Calculated properties

| crystal | symmetry | system | theory | remark | result |
|---|---|---|---|---|---|
| CaUSi₄ | I4̄m2, No. 119 | periodic 1/1 multilayer | DFT (PBEsol) | - | crystallographic density Dx 5.893 g cm⁻³; average nearest-neighbour interatomic distance 2.539 Å; a-axis length 3.922 Å; lattice parameter c 14.30 Å; mean separation ⟨d⟩ between uranium and its 12 closest neighbors 3.027 Å; mean separation ⟨d⟩ between calcium and its 12 closest neighbors 3.056 Å |
| W₈CoNi | P4/n, No. 85 | periodic 2/2 multilayer | DFT (PBEsol) | - | net magnetization 0.2 Bohr magnetons per atom |
| Hf₂Ti₂Fe₃Ir | P4mm, No. 99 | periodic 2/2 multilayer | BEEF-vdW | doubtful: the cells may be in different spin or electronic states, so their differences needn't come from the stated change | average DOS within approximately ±0.4 eV of the Fermi level 0.729 states/eV per atom; degree of spin polarisation around EF 6.99 %; maximum spin magnetic moment on a single atom 0.627 μB; spin-orbit-induced magnetic anisotropy energy (positive for an easy axis) -0.001 meV per atom; uniaxial magnetocrystalline anisotropy constant Ku (positive for easy axis) -0.015 MJ/m³; orbital contribution to the magnetic moment of the most magnetic element 0.004 μB |
| AlGaS2Te | Imm2 | 1 + 1 superlattice | hybrid DFT (HSE06) | - | formation energy from the elements -0.8 eV atom⁻¹ |
| Cs2Al2BiAsH2 | P3m1 | 1 + 1 superlattice | hybrid DFT (HSE06) | - | volume 28 Å³/atom |
| ordered MoAs₀.₅P₀.₅ | Pmm2, No. 25 | periodic 1/1 multilayer | DFT (r2SCAN) | - | average DOS within approximately ±0.4 eV of the Fermi level 0.418 states/eV per atom |
| HfTiFe4Al2 | P4/mmm | 1 + 1 superlattice | PET-OMat-S (machine-learned potential) | - | formation energy from the elements -0.4 eV atom⁻¹ |
| Sc₃Ru₂Co | Cmmm, No. 65 | - | AM05 | doubtful: it includes the strain energy of another functional's geometry | formation energy from the elements -0.4 eV atom⁻¹ |
| Zr₂Rh | I4/mmm, No. 139 | - | DFT (r2SCAN) | - | volume 19 Å³/atom |
| Ta₈MnFeP₂ | P422, No. 89 | periodic 1/1 multilayer | DFT-LDA | - | average DOS within approximately ±0.4 eV of the Fermi level 0.912 states/eV per atom; degree of spin polarisation around EF -2.23 %; maximum spin magnetic moment on a single atom 0.320 μB |
| Ca₂ZnCdP₂ | Cm, No. 8 | periodic 1/1 multilayer | hybrid DFT (HSE06) | - | volume 23 Å³/atom |
| Ca2PtRhSi2 | P-4m2 | 1 + 1 superlattice | PBEsol+DMFT | - | long-time d-shell moment in the paramagnet (maximum over sites) 0.050 μB; largest instantaneous d-shell magnetic moment 1.144 μB; ratio of the quasiparticle effective mass to the band mass 1.023 |